Calculations on triclinic ZrCaSiGeO7 in P1 (ε_biax = -0.8% in the (001) plane) with SG4 yield an energy relative to the unstrained structure of 1.265 meV/atom and an average of the two in-plane principal stresses (tension taken as positive) of -1.686 GPa. With MACE-MPA-0 (machine-learned potential), we obtain for TiMnCoGa in F-43m (-0.8% biaxial strain in the (001) plane) an energy relative to the unstrained structure of 0.981 meV/atom and an average of the two in-plane principal stresses (tension taken as positive) of -1.533 GPa. Calculations on triclinic silver dimolybdate ((100) in-plane biaxial strain of +2%, no out-of-plane cell relaxation) with PBEsol yield an energy relative to the unstrained structure of 5.058 meV/atom and an average of the two in-plane principal stresses (tension taken as positive) of 2.874 GPa. With MACE-MPA-0 (machine-learned potential), we obtain for trigonal AlCo2Si2 in P-3m1 (ε_biax = -3% in the (0001) plane) an energy relative to the unstrained structure of 24.38 meV/atom and an average of the two in-plane principal stresses (tension taken as positive) of -10.68 GPa. Calculations on orthorhombic Zn2Mg2CaSrGe4 in C222 (-1% [001] uniaxial strain) with r2SCAN yield an energy relative to the unstrained structure of 0.582 meV/atom and a uniaxial stress (tension positive) of -0.765 GPa. With PBEsol, we obtain for tetragonal AgNi2Sc3 in P4/mmm (ε_biax = -2.4% in the (100) plane) (remark: doubtful) an energy relative to the unstrained structure of 8.316 meV/atom. Calculations on L12 Cu3Pd in Pm-3m (-3% [111] uniaxial strain) with PET-OMat-S (machine-learned potential) yield an energy relative to the unstrained structure of 7.822 meV/atom and a uniaxial stress (tension positive) of -6.520 GPa. With PET-OMat-S+D3(BJ) (machine-learned potential), we obtain for tetragonal Ga2S3 (gallium(III) sulfide) in I41md (-2% [001] uniaxial strain) an energy relative to the unstrained structure of 1.407 meV/atom and a uniaxial stress (tension positive) of -0.938 GPa. With MACE-MPA-0 (machine-learned potential), we obtain for tetragonal GeS2 (germanium disulfide) in I-42d (ε_biax = -1% in the (100) plane) an energy relative to the unstrained structure of 0.922 meV/atom and an average of the two in-plane principal stresses (tension taken as positive) of -0.590 GPa. With r2SCAN+D3(BJ), we obtain for monoclinic PNO2F6 in C2/m (ε_biax = -2% in the (001) plane) an energy relative to the unstrained structure of 2.427 meV/atom and an average of the two in-plane principal stresses (tension taken as positive) of -0.936 GPa. Calculations on CaFeIrGe2 in I-4m2 (+1.5% biaxial strain in the (100) plane, other dimensions held) with MACE-MPA-0 (machine-learned potential) yield an energy relative to the unstrained structure of 5.162 meV/atom and an average of the two in-plane principal stresses (tension taken as positive) of 3.018 GPa. With rigid-ion Morse (force field), we obtain for SrCu2O2 in I41/amd (+1% biaxial strain in the (100) plane) an energy relative to the unstrained structure of 1.523 meV/atom and an average of the two in-plane principal stresses (tension taken as positive) of 1.725 GPa. Calculations on trigonal RhLiCs2F6 in P-3m1 (uniaxial [11-20] strain of +2%, laterally clamped) with r2SCAN yield an energy relative to the unstrained structure of 0.397 meV/atom and a uniaxial stress (tension positive) of 0.885 GPa. With rev-vdW-DF2, we obtain for orthorhombic SnClI in Pnma (+0.5% [010] uniaxial strain) an energy relative to the unstrained structure of 0.059 meV/atom and a uniaxial stress (tension positive) of 0.123 GPa. Calculations on wurtzite cadmium selenide in P63mc (shear strain of +6.75% between the [0001] and [11-20] directions) with bond-order (force field) yield an energy relative to the unstrained structure of 7.310 meV/atom and a shear stress σ_s of 1.290 GPa. Calculations on orthorhombic Sn8AuCu in C222 (ε_biax = +0.8% in the (010) plane) with PBEsol yield an energy relative to the unstrained structure of 0.638 meV/atom and an average of the two in-plane principal stresses (tension taken as positive) of 0.693 GPa. Calculations on tetragonal MoCa2SeO8 in I-4 (shear strain of +5.4% between the [110] and [001] directions) with r2SCAN yield an energy relative to the unstrained structure of 4.641 meV/atom and a shear stress σ_s of 2.133 GPa. With MACE-MPA-0 (machine-learned potential), we obtain for Ba3Bi2O7 in I4/mmm (+2% biaxial strain in the (001) plane) an energy relative to the unstrained structure of 7.868 meV/atom and an average of the two in-plane principal stresses (tension taken as positive) of 3.318 GPa. Calculations on Ag3Al5 in Cm (-1% biaxial strain in the (001) plane) with PET-MAD-S 1.6 (machine-learned potential) yield an energy relative to the unstrained structure of 1.424 meV/atom and an average of the two in-plane principal stresses (tension taken as positive) of -1.441 GPa. With r2SCAN+D3(BJ), we obtain for rhombohedral COSe in R3m (ε_biax = +4.5% in the (10-10) plane) an energy relative to the unstrained structure of 4.400 meV/atom and an average of the two in-plane principal stresses (tension taken as positive) of 0.560 GPa. Calculations on Al2NP in R3m (+1.6% biaxial strain in the (10-10) plane) with rev-vdW-DF2 yield an energy relative to the unstrained structure of 5.594 meV/atom and an average of the two in-plane principal stresses (tension taken as positive) of 3.607 GPa. Calculations on monoclinic Sn2Ge2SeTe3 in Cm (shear strain of +1.5% between the [010] and [001] directions) with PET-OMAD-S (machine-learned potential) yield an energy relative to the unstrained structure of 0.526 meV/atom and a shear stress σ_s of 0.411 GPa. With PET-OMat-S (machine-learned potential), we obtain for tetragonal NiPd2Fe4Mn in P4/mmm (+1.2% [100] uniaxial strain) an energy relative to the unstrained structure of 1.546 meV/atom and a uniaxial stress (tension positive) of 3.233 GPa. Calculations on orthorhombic Ga4InP3Sb2 in Imm2 (+0.8% [001] uniaxial strain) with r2SCAN yield an energy relative to the unstrained structure of 0.352 meV/atom and a uniaxial stress (tension positive) of 0.630 GPa.